r²SCAN gives LiNbO3-type SnMgO$_{3}$(11$\bar{2}$0) (d$_{slab}$ = 5.3 Å) a valence band maximum below the vacuum level of 6.66 eV. r²SCAN gives a two-dimensional structure of TeSe$_{2}$ a valence band maximum below the vacuum level of 5.77 eV.